First-principles data

PBEsol ΔSCF on r2SCAN geometries gives a complex of a F dopant on an O site and a missing Al atom in rhombohedral perovskite AlLaO<sub>3</sub> (charge -2, atom: Al with 5 O at 1.83 to 1.90 Å and 1 F at 1.87 Å, 1.9 Å from the defect) (remark: such values missed their lab check, which had only other elements) an Al 2p core-level shift (CLS) referenced to the ideal bulk crystal of 0.09 eV. PBE0-D3(BJ) on r2SCAN+rVV10 geometries predicts that the reaction Si-H + H2S → Si-SH + H2 of one molecule with one Si-H bond in a-Si:H supercell of composition H<sub>12</sub>Si<sub>108</sub> (hydrogen atomic fraction 10%) (single Si–H bond (1.5 Å) chosen for a low TS energy, attacked Si with 1 H and 3 Si neighbours, leaving H with 1 Si neighbours) (remark: the same calculation in r2SCAN+rVV10 missed its lab check on reaction energies; a learned potential made the glass; some cells of the glass have a lower form) has a ΔE<sub>rxn</sub> (vs. free molecule + empty glass, by-product removed to the gas phase, negative = favourable) of -0.36 eV. HSE gives Ge on Al's site next to Ge on Al's site in alpha-Al2O3 in R-3c (in its lowest form at each charge) (remark: not checked against measurements) a formation energy change ΔE<sub>form</sub> of the defect in charge state 0 for a -1.5% hydrostatic change in cell volume of 315 meV, a formation energy change ΔE<sub>form</sub> of the defect in charge state 0 for a +1.5% hydrostatic change in cell volume of -308 meV, a ΔE<sub>form</sub> (-2% biaxial strain, (001) plane, q = 0) of 760 meV, a ΔE<sub>form</sub> (+2% biaxial strain, (001) plane, q = 0) of -768 meV, a strain-induced shift in formation energy for the lowest-energy defect orientation, uniaxial stress along [100], -1% strain, q = 0 of 132 meV and a strain-induced shift in formation energy for the lowest-energy defect orientation, uniaxial stress along [100], +1% strain, q = 0 of -140 meV. HSE predicts that a complex of an Al dopant on a Zr site and H at an interstitial site in ordered Hf<sub>0.5</sub>Zr<sub>0.5</sub>O<sub>2</sub> in Pc (spin magnetic moments of 1 and 0 μB in charge states -1 and -2, respectively, metastable in charge state -2) (remark: one charge is never the lowest (negative U); such energies were too low in their lab check) has a vertical electron photoionization energy of the defect in charge state -2 of 1.06 eV.